Compound	Symmetry	Functional	Result
K2 S4 Sn1 Th1	P2/m, monoclinic	r2SCAN+rVV10	volume 27.6 Å³/atom
C3 Mo1 Ti3	Cmcm, orthorhombic	r2SCAN meta-GGA	reflectance (450 nm) 46 %; reflectance (550 nm) 48 %; reflectance (633 nm) 50 %; reflectance (650 nm) 50 %
Al4 Tb1	Imma, orthorhombic	r2SCAN meta-GGA	plasma frequency 3.99 eV; rms Fermi velocity 6.70 ×10⁵ m/s; resistivity times mean free path 22.8 ×10⁻¹⁶ Ω m²; lowest plasma frequency 3.20 eV; highest plasma frequency 5.13 eV; resistivity times mean free path along best axis 15.0 ×10⁻¹⁶ Ω m²
ScCu9In2	R-3m	r2SCAN meta-GGA	reflectance (450 nm) 64 %; reflectance (550 nm) 66 %; reflectance (633 nm) 68 %; reflectance (650 nm) 67 %
Ge4 In1 La2 Ni3	P-4m2, tetragonal	r2SCAN meta-GGA	quadrupole coupling size (In) 93.8 MHz; highest NQR line (In) 15.6 MHz
Pa2SeBr8	C2/m	r2SCAN+rVV10	electron effective mass 12.00 m_e
K7(P6O18)(NO3)·H2O	P1	HSE06 hybrid DFT	computed least direct gap 5.84 eV; computed band gap with spin-orbit coupling 5.82 eV
PmGdO2I2	P4mm	r2SCAN+rVV10 shifted to the HSE06 gap	refractive index at 589 nm (across c) 2.21; refractive index at 589 nm (along c) 2.10
NiCoP2O7	C2	r2SCAN+U shifted to the HSE06 gap	onset of direct absorption at 1 per μm 5.14 eV; computed onset above band gap 0.24 eV; onset of direct absorption at 10 per μm 6.14 eV; direct absorption at 589 nm 0.00 per μm; efficiency of an ideal solar cell 0.5 μm thick by direct absorption 0.0 %
Ca3 Cl2 Cu2 O4	I4/mmm, tetragonal	r2SCAN+U	field gradient Vzz (Cu) -5.79 ×10²¹ V/m²; field gradient's asymmetry (Cu) 0.00; quadrupole coupling size (Cu) 30.8 MHz; highest NQR line (Cu) 15.4 MHz; field gradient Vzz (O) 9.91 ×10²¹ V/m²; field gradient's asymmetry (O) 0.31
Co1 La8 Pt2 Rh1	P2/m, monoclinic	r2SCAN meta-GGA	nearest neighbours (La–Co) 2.74 Å; nearest neighbours (La–Rh) 2.86 Å; nearest neighbours (La–Pt) 2.87 Å
CsKTiSeS2	C2/m	r2SCAN with spin–orbit coupling	valence spin splitting 0.00 meV; valence spin splitting coefficient α 0.00 eV Å; conduction spin splitting 0.00 meV; conduction spin splitting coefficient α 0.00 eV Å
In2 Rh1 Sm1	Cmcm, orthorhombic	r2SCAN meta-GGA	absorption of a small sphere in water (400 to 700 nm) 15 μm²/μm³; absorption of a small sphere in water (700 to 1350 nm) 6.5 μm²/μm³
Cl6 Li1 Ti1 Tl2	C2/m, monoclinic	r2SCAN+U+rVV10	computed least direct gap 1.81 eV; computed band gap with spin-orbit coupling 1.73 eV
O6 Ru1 Sc1 Sr1	P312, trigonal	r2SCAN meta-GGA	electrons per atom (filled shells, Sc 3d) 1.2; band centre from the Fermi level (filled shells, Sc 3d) -3.15 eV; electrons per atom (filled shells, Ru 4d) 5.2; band centre from the Fermi level (filled shells, Ru 4d) -5.68 eV; electrons per atom (filled shells, O 2p) 4.8; band centre from the Fermi level (filled shells, O 2p) -2.71 eV
Cu1 Ir2 Ru1	P4/mmm, tetragonal	r2SCAN meta-GGA	states at the Fermi level 0.82 per eV per atom
UPt2Si2	P4/nmm	r2SCAN meta-GGA	bulk modulus 168 GPa
B2 V1 Zr1	Amm2, orthorhombic	r2SCAN meta-GGA	quadrupole coupling size (V) 1.26 MHz; highest NQR line (V) 0.262 MHz
Na3Mn2SbO6	C2/m	r2SCAN+U	mean Bader basin volume (Na) 7.9 Å³; mean Bader basin volume (Mn) 10.2 Å³; mean Bader basin volume (Sb) 9.1 Å³; mean Bader basin volume (O) 14.5 Å³
MgAgGa	P-6m2	r2SCAN meta-GGA	resistivity times mean free path along worst axis 12.7 ×10⁻¹⁶ Ω m²
Ag4 Cu1 Ga4	I4/mmm, tetragonal	r2SCAN meta-GGA	plasma frequency 7.07 eV; rms Fermi velocity 10.6 ×10⁵ m/s; resistivity times mean free path 10.9 ×10⁻¹⁶ Ω m²; lowest plasma frequency 6.39 eV; highest plasma frequency 8.27 eV; resistivity times mean free path along best axis 8.37 ×10⁻¹⁶ Ω m²
C2 O6 Sc1 Tl1	C2/c, monoclinic	r2SCAN meta-GGA	distance to the next valence band 0.02 eV
La2MgNi2	P4/mbm	r2SCAN meta-GGA	absorption of a small sphere in water (400 to 700 nm) 18 μm²/μm³; absorption of a small sphere in water (700 to 1350 nm) 4.5 μm²/μm³
TiCoAl2	Cmcm	r2SCAN meta-GGA	quadrupole coupling size (Co) 22.9 MHz; highest NQR line (Co) 4.70 MHz; field gradient Vzz (Al) 1.72 ×10²¹ V/m²; field gradient's asymmetry (Al) 0.09; quadrupole coupling size (Al) 6.11 MHz; highest NQR line (Al) 1.83 MHz